junction between CdSTe (25% Te) and In0.5Al0.1875Ga0.3125As (substrate: Cd0.25Mg0.75Se(110)) | HSE06 with spin–orbit coupling | hole barrier from the first layer into the second: -0.692 eV | theoretical first layer's gap: 1.42 eV | theoretical second layer's gap: 0.672 eV
junction between β-(In0.125Ga0.875)2O3 and β-Ga2O3 (substrate: β-(In0.125Ga0.875)2O3(001)) | a dielectric-dependent hybrid with spin–orbit coupling (remark: this method failed a lab check: barrier for holes) | hole barrier from the first layer into the second: -0.0456 eV
β-Al1.25Ga0.75O3/β-Al0.5In0.25Ga1.25O3 on β-Ga2O3(010) | a dielectric-dependent hybrid with spin–orbit coupling (remark: this method failed a lab check: barrier for holes) | hole barrier from the first layer into the second: -0.152 eV
GaAs0.3125Sb0.6875/CdS0.8125Se0.1875 on InP(110) | HSE06 with spin–orbit coupling | hole barrier from the first layer into the second: 1.85 eV | theoretical first layer's gap: 0.693 eV | theoretical second layer's gap: 1.91 eV
junction between lead titanate and K0.5Na0.5TaO3 (substrate: K0.5Na0.5TaO3(001)) | a dielectric-dependent hybrid with spin–orbit coupling | hole barrier from the first layer into the second: 1.23 eV | theoretical first layer's gap: 2.47 eV | theoretical second layer's gap: 3.95 eV
junction between β-(Al0.25Ga0.75)2O3 and β-(Al0.375Ga0.625)2O3 (substrate: β-Ga2O3(−201)) | a dielectric-dependent hybrid with spin–orbit coupling (remark: this method failed a lab check: barrier for holes) | hole barrier from the first layer into the second: 0.0866 eV
junction between CdZnO (12.5% Cd) and zinc oxide (substrate: ZnO(10−10)) | HSE06 with spin–orbit coupling (remark: this method failed a lab check: barrier for holes) | hole barrier from the first layer into the second: 0.0539 eV
junction between β-AlGaO3 and β-(Al0.75Ga0.25)2O3 (substrate: β-AlGaO3(010)) | a dielectric-dependent hybrid with spin–orbit coupling (remark: this method failed a lab check: barrier for holes) | hole barrier from the first layer into the second: 0.115 eV
junction between indium phosphide and GaPSb (62.5% Sb) (substrate: InP(001)) | HSE06 with spin–orbit coupling | hole barrier from the first layer into the second: -0.812 eV | theoretical first layer's gap: 1.38 eV
junction between germanium and GaPSb (37.5% Sb) (substrate: Ge(110)) | HSE06 with spin–orbit coupling | hole barrier from the first layer into the second: 0.318 eV | theoretical first layer's gap: 0.716 eV
junction between SrSn0.75Ge0.25O3 and lanthanum aluminate (substrate: NdGaO3(001)) | a dielectric-dependent hybrid with spin–orbit coupling | hole barrier from the first layer into the second: -0.602 eV | theoretical first layer's gap: 4.37 eV | theoretical second layer's gap: 5.44 eV
GaAs/Ge on Ge(110) | HSE06 with spin–orbit coupling | hole barrier from the first layer into the second: -0.582 eV | theoretical first layer's gap: 1.31 eV | theoretical second layer's gap: 0.716 eV [measured: the interface of Ge with GaAs: valence band offset = 0.49 eV (in size)]
junction between indium phosphide and GaPSb (37.5% Sb) (substrate: InP(001)) | HSE06 with spin–orbit coupling | hole barrier from the first layer into the second: -0.732 eV | theoretical first layer's gap: 1.38 eV
Zn0.4375Mg0.5625S0.3125Se0.6875/Ge on Ge(110) | HSE06 with spin–orbit coupling | hole barrier from the first layer into the second: -2.14 eV | theoretical first layer's gap: 3.13 eV | theoretical second layer's gap: 0.716 eV
KNbO3/LaScO3 on LaScO3(001) | a dielectric-dependent hybrid with spin–orbit coupling | hole barrier from the first layer into the second: 0.278 eV | theoretical first layer's gap: 2.79 eV | theoretical second layer's gap: 6.17 eV
junction between β-Ga2O3 and β-(Al0.125Ga0.875)2O3 (substrate: β-AlIn0.5Ga0.5O3(001)) | a dielectric-dependent hybrid with spin–orbit coupling (remark: this method failed a lab check: barrier for holes) | hole barrier from the first layer into the second: -0.0134 eV
KNb0.5Sb0.5O3/PbHf0.75Ti0.25O3 on KNbO3(001) | a dielectric-dependent hybrid with spin–orbit coupling | hole barrier from the first layer into the second: -1.24 eV | theoretical first layer's gap: 4.42 eV | theoretical second layer's gap: 3.01 eV
junction between Mg0.375Cd0.125Zn0.5O and CdZnO (12.5% Cd) (substrate: Cd0.125Zn0.875O(10−10)) | HSE06 with spin–orbit coupling (remark: this method failed a lab check: barrier for holes) | hole barrier from the first layer into the second: -0.364 eV
junction between KNb0.5Sb0.5O3 and potassium tantalate (substrate: GdScO3(001)) | a dielectric-dependent hybrid with spin–orbit coupling | hole barrier from the first layer into the second: -0.232 eV | theoretical first layer's gap: 4.65 eV | theoretical second layer's gap: 3.80 eV
junction between AlGaAs (43.75% Al) and GeSn (12.5% Sn) (substrate: Ge(110)) | HSE06 with spin–orbit coupling | hole barrier from the first layer into the second: -1.14 eV | theoretical first layer's gap: 1.92 eV | theoretical second layer's gap: 0.266 eV
junction between CdSSe (81.25% Se) and InPSb (12.5% Sb) (substrate: GaSb(110)) | HSE06 with spin–orbit coupling | hole barrier from the first layer into the second: -0.805 eV | theoretical first layer's gap: 1.44 eV | theoretical second layer's gap: 0.589 eV
junction between K0.5Ag0.5TaO3 and lead metastannate (substrate: BaTiO3(001)) | a dielectric-dependent hybrid with spin–orbit coupling | hole barrier from the first layer into the second: -0.226 eV | theoretical first layer's gap: 3.58 eV | theoretical second layer's gap: 3.18 eV
junction between germanium and InGaP (37.5% In) (substrate: Hg0.1875Zn0.8125Se(110)) | HSE06 with spin–orbit coupling | hole barrier from the first layer into the second: 0.941 eV | theoretical first layer's gap: 0.404 eV | theoretical second layer's gap: 1.60 eV
junction between AlGaAs (62.5% Al) and GaPSb (31.25% Sb) (substrate: GaAs(110)) | HSE06 with spin–orbit coupling | hole barrier from the first layer into the second: -0.517 eV | theoretical first layer's gap: 1.95 eV